Computed values

| Compound | Space group | Functional | a-axis length [Å] | b [Å] | c-axis length [Å] |
|---|---|---|---|---|---|
| As1 In5 P3 Sb1 | Cm | PBE | 7.512 | 4.337 | 17.96 |